First-principles data

optB88-vdW//rev-vdW-DF2 gives the reaction CH3CH(CH)NC(CH3)NCH(CH)CH3* → CH3CH(C)NC(CH3)NCH(CH)CH3* + H* on Co(0001) (remark: not checked against measurements) a reaction energy with each species adsorbed separately of -0.09 eV. r2SCAN+rVV10//rev-vdW-DF2 predicts that surface decomposition of NH$_3$* to NH$_2$* + H* on the Al termination of RuAl(100) (remark: not checked against measurements) has a reaction energy with each species adsorbed separately of -0.15 eV.